Simulation summary

a shorted capacitor of tetragonal (P4mm) PbTiO3 (001) between Au(001) electrodes, 16 cation planes thick, ending in TiO2 below and PbO above, fcc Au strained to fit the film, abrupt single-domain model, polarized toward the top interface, reached by spontaneous reversal from the opposite polarity by TASK on r2SCAN+rVV10 geometries (remark: the same calculation in HSE06 missed its lab check; the electrode is strained by up to 5.7%) => electron Schottky barrier height with polarization pointing away from the interface 1.45 eV, electron SBH at the interface on the head side of the polarization vector 0.51 eV, p-type Schottky barrier with polarisation pointing away from the interface 1.05 eV, hole Schottky barrier height with polarization pointing toward the interface 1.99 eV
HNMe2 adsorbed on α-cristobalite SiO2(101) with 4.9 OCH3 per nm², molecular adsorption, coverage 0.61 nm⁻² by r2SCAN+rVV10 (remark: distant slab atoms move, so it may depend on the cell's size) => min. nonbonded d(H···O), H in adsorbate, O in surface 2.46 Å
4H-SiC in P6₃mc, complex formed by a Cl atom occupying a C lattice site and a vanadium atom occupying a Si lattice site, 4H polytype, charge +1, spin 3/2, on the quasi-cubic site of C and the quasi-cubic site of Si, about Cs symmetry, nucleus: Cl with 3 Si at 2.24 to 2.55 Å and 1 V at 2.35 Å, part of the defect, 2.35 Å from the atom with the most spin by DD-PBE0 on HSE06 geometries (remark: the isotropic part lacks core polarization) => ³⁵Cl isotropic HFCC 27.6 MHz, A_aniso(³⁵Cl) (A∥ = A_iso + 2A_aniso) 0.61 MHz
Ca-doped wurtzite ZnO with Ca on 25% of cation sites, (0001) layer, -1% biaxial strain, one quasi-random Zn₃₆Ca₁₂O₄₈ structure, lowest polarization-inversion path found with no constraint on the path, 48 formula units by LDA (remark: not checked against measurements) => ferroelectric switching energy barrier 48.5 meV per formula unit